Simulation summary

* monoclinic ordered MgS0.5Se0.5 (C2/m, #12), neutral missing S atom (v_S), in-plane biaxial strain of -2.4%, (11-20) orientation (pseudocubic {110}), 72-atom simulation cell, elemental phases as reference: PBE (remark: doubtful: it includes the strain energy of another functional's geometry) defect formation enthalpy ΔHf 4.1 eV
* rhombohedral Ta2CoNiSi2 (tantalum cobalt nickel silicide) (R3m, #160), neutral missing Co atom (v_Co), 24 atoms per supercell, pure elements as reference: PBE (remark: doubtful: it includes the strain energy of another functional's geometry) defect formation enthalpy ΔHf 0.3 eV
* tetragonal BeCdSi2P4 (I-4, #82), neutral missing Cd atom (v_Cd), 32 atoms per supercell, pure elements as reference: WC (remark: doubtful: it includes the strain energy of another functional's geometry) defect formation enthalpy ΔHf 2.9 eV
* tetragonal silver indium selenide, neutral missing In atom (v_In), 32 atoms per supercell, pure elements as reference: PBE (remark: doubtful: it includes the strain energy of another functional's geometry) defect formation enthalpy ΔHf 3.1 eV